Compound, System, Theory, Remark, In 3d5/2 BE shift from the substrate signal [eV]
"hydroxylated bixbyite In2O3(111), with 3.4 bridging OH per nm²", "surface In atom (bonded to 5 O; 1.5 Å below the adsorbate-free surface's top heavy atom) beside the adsorbed product of the step O-ZnEt* + H2O → O-Zn(OH)* + C2H6 (earlier: ZnEt2 binds at O-H and loses Et as C2H6), coverage 0.56 per nm²", PBEsol ΔSCF on r2SCAN+rVV10 geometries, "its lab check passed, but had no case like this; the product may have lower forms", 0.50